Within PBEsol, a (11-20) slab of C2HgPbTi4 in P-6m2 (4.7-Å-thick slab) is found to have an average nearest-neighbor distance of 2.247 angstrom, a z_max − z_min of the slab's atomic positions of 3.556 angstrom and a smallest interatomic separation of 1.986 angstrom. Within PBEsol, a (10-11) slab of O2Ti in P3121 (7.8-Å-thick slab) is found to have an average nearest-neighbor distance of 1.808 angstrom, a z_max − z_min of the slab's atomic positions of 5.213 angstrom and a smallest interatomic separation of 1.796 angstrom. Within PBE, a (11-20) slab of Al2CS in P3m1 (3.5-Å-thick slab) is found to have an average nearest-neighbor distance of 1.965 angstrom, a z_max − z_min of the slab's atomic positions of 1.949 angstrom and a smallest interatomic separation of 1.861 angstrom. A (11-20) slab of wurtzite HgSe in P63mc (8.9-Å-thick slab) was studied in r2SCAN, where its average nearest-neighbor distance equals 2.584 angstrom, its z_max − z_min of the slab's atomic positions equals 6.984 angstrom and its smallest interatomic separation equals 2.581 angstrom. A (100) slab of IrO4W in Cmmm (9.9-Å-thick slab) was studied in PBE, where its average nearest-neighbor distance equals 1.952 angstrom, its z_max − z_min of the slab's atomic positions equals 9.371 angstrom and its smallest interatomic separation equals 1.819 angstrom. The (11-20) surface of GaAlNAs in P3m1 (5.3 Å film) was studied in PBEsol, where its average nearest-neighbor distance equals 2.004 angstrom, its z_max − z_min of the slab's atomic positions equals 4.538 angstrom and its smallest interatomic separation equals 1.810 angstrom. A (111) slab of Mo in Im-3m (8.2-Å-thick slab) was studied in PBE, where its average nearest-neighbor distance equals 2.579 angstrom, its z_max − z_min of the slab's atomic positions equals 6.760 angstrom and its smallest interatomic separation equals 2.462 angstrom. Within PBE, a (111) slab of cubic BaF2 (7.2-Å-thick slab) is found to have an average nearest-neighbor distance of 2.656 angstrom, a z_max − z_min of the slab's atomic positions of 5.217 angstrom and a smallest interatomic separation of 2.639 angstrom. Within PBE, a (110) slab of Si4TiZr in F222 (4.3-Å-thick slab) is found to have an average nearest-neighbor distance of 2.477 angstrom, a z_max − z_min of the slab's atomic positions of 3.066 angstrom and a smallest interatomic separation of 2.399 angstrom. A (11-20) slab of Al4GaP5 in R3m (5.8-Å-thick slab) was studied in PBEsol, where its average nearest-neighbor distance equals 2.340 angstrom, its z_max − z_min of the slab's atomic positions equals 4.263 angstrom and its smallest interatomic separation equals 2.317 angstrom. The (110) surface of HfNbC2 in P4/mmm (9.1 Å film) was studied in PBE, where its average nearest-neighbor distance equals 2.204 angstrom, its z_max − z_min of the slab's atomic positions equals 6.884 angstrom and its smallest interatomic separation equals 2.069 angstrom. Within r2SCAN, a (001) slab of C2Pa in I4/mmm (12.2-Å-thick slab) is found to have an average nearest-neighbor distance of 1.677 angstrom, a z_max − z_min of the slab's atomic positions of 10.43 angstrom and a smallest interatomic separation of 1.356 angstrom. Within PBEsol, a (110) slab of CoHf (~9 Å thick, outermost Hf replaced by Ga) (remark: doubtful) is found to have an average nearest-neighbor distance of 2.545 angstrom and a distance between the outermost atomic planes of 6.189 angstrom. A (11-20) slab of SSeSn2 in R-3m (8.3-Å-thick slab) was studied in PBEsol, where its average nearest-neighbor distance equals 2.668 angstrom, its z_max − z_min of the slab's atomic positions equals 6.345 angstrom and its smallest interatomic separation equals 2.632 angstrom. Within PBE, a (10-10) slab of PtTe2 in P-3m1 (10.5-Å-thick slab) is found to have an average nearest-neighbor distance of 2.672 angstrom, a z_max − z_min of the slab's atomic positions of 9.123 angstrom and a smallest interatomic separation of 2.672 angstrom. Within r2SCAN, the (001) surface of stishovite (SiO2) in P42/mnm (5.3 Å film) is found to have an average nearest-neighbor distance of 1.666 angstrom, a z_max − z_min of the slab's atomic positions of 5.542 angstrom and a smallest interatomic separation of 1.666 angstrom.